formula	system	theory	remark	E_form from 0.25 perovskite-type SrTiO3 and 0.75 perovskite-type SrZrO3 [meV per formula unit]
superlattice of alternating (001) layers of perovskite SrTiO3 and SrZrO3	alternating layers 1 and 3 cation planes thick, mechanically free	r2SCAN+rVV10	not checked against measurements	51.5